Calculated properties

formula & symmetry & system & theory & remark & substitutional energy [eV] \\
\hline
GaMnMoC & P6$_3$mc & $\mathrm{B_{C}}$, substituted fraction x = 1/8 & r²SCAN+rVV10 & doubtful: it includes the strain energy of another functional's geometry & -0.35 \\